{"formula": "amorphous Sc0.6Hf0.4O1.7/GaN interface", "xc": "r2SCAN with hybrid band edges", "remark": "a learned potential made the glass; this method failed a lab check: barrier for electrons", "conduction band offset (barrier for electrons) [eV]": 1.79}
{"formula": "MoSe2 monolayer on a RuAl (110) electrode", "xc": "r2SCAN+rVV10 with HSE06 band edges", "remark": "this method failed a lab check: a barrier's change between two contacts, against spectra", "n-type Schottky barrier height [eV]": 0.810, "p-type Schottky barrier height [eV]": 0.995}